DFT (PBEsol) gives a lone Ni ad-atom on Nb(110) (remark: the same calculation in r2SCAN+rVV10 missed its lab check on barriers) a hopping diffusion barrier in the easiest direction of 0.413 eV.
RPBE//rev-vdW-DF2 gives the reaction of 1,3-cyclohexadiene (chd*) to cyclo[CH2CHCHCHCHCH]* + H* on Br-covered Mo(110) with 5.3 Br per nm² (1.12 nm² cell, chd: 1,3-cyclohexadiene) (remark: the layer rearranges into a higher form than its reference, and a lower one may exist) an energy of the transition state less that on the clean surface, both relative to the gas of 1.69 eV.
rev-vdW-DF2 predicts that the band of the symmetric C-H stretch of CH3 bonded to N (6 modes per cell) at the reacting site after the step Hf(NMe2)4 → Hf(NMe2)3* + NMe2* on bare AlN(10-10) surface (computational cell 0.9 nm² in area) (remark: the product may have lower forms) has a mean length of the stretching bonds of 1.110 Å.
PBEsol ΔSCF on r2SCAN+rVV10 geometries predicts that a surface Si atom (bonded to Si and 2 Ge, and to O of the adsorbate; 4.6 Å below the adsorbate-free surface's top heavy atom) beside reacted O3 (split into 2 × O (on Si) and O (on Ge and Si)) on Si0.5Ge0.5(100)-2×1 with 1 ML of Cl (one on every dimer atom) (coverage = 0.82/nm2) (remark: one random arrangement of the alloy; other products may be lower) has a core-level Si 2p3/2 binding energy (from the vacuum level of the adsorbate-free surface, calibrated to one measured line) of 106.14 eV and a core-level Si 2p3/2 binding-energy shift (relative to the substrate's own line) of 0.78 eV.
G0W0@ωB97X-D3(BJ)//ωB97X-D3(BJ) predicts that gaseous HfMeF3 (name: trifluoro(methyl)hafnium) (remark: not checked against measurements) has a binding energy of occupied level 1 (counted from the highest, with levels of like energy grouped) of 11.0 eV, a binding energy of occupied level 2 (counted from the highest, with levels of like energy grouped) of 14.4 eV, a binding energy of occupied level 3 (counted from the highest, with levels of like energy grouped) of 15.1 eV, a binding energy of occupied level 4 (counted from the highest, with levels of like energy grouped) of 15.6 eV, a binding energy of occupied level 5 (counted from the highest, with levels of like energy grouped) of 16.2 eV and a binding energy of occupied level 6 (counted from the highest, with levels of like energy grouped) of 22.3 eV.
CCSD(T)//ωB97X-D3(BJ) gives gaseous Se(NH2)(NHtBu) (name: amido(tert-butylamido)selenium) (remark: not checked against measurements; the ion is at best metastable) an adiabatic ionization energy of 7.49 eV, an adiabatic electron affinity of -0.13 eV and an anion vertical detachment energy of 1.25 eV.
r2SCAN molecular dynamics predicts that one impact of a neutral 75 eV Ar atom on bare Si(100), with buckled dimers (p(2×2)) (incident along the normal, aimed at a point 0.1 Å from the middle of the widest gap between the top atoms, on a line that passes 2.00 Å from Si 1.4 Å below the top and 0.10 Å from Si 2.7 Å below the top, slab at 0 K) (remark: one trajectory, not a mean) has a closest approach of the projectile to any Si atom of 1.27 Å and a greatest recoil energy of any of the slab's Si atoms of 61.00 eV.
CCSD(T)//ωB97X-D3(BJ) predicts that gaseous Sb(SMe)3 (name: tris(methanethiolato)antimony) (remark: not checked against measurements) has a vertical ionization energy of 8.45 eV, an adiabatic ionization energy of 8.04 eV, an adiabatic electron affinity of 0.79 eV and an anion vertical detachment energy of 1.97 eV.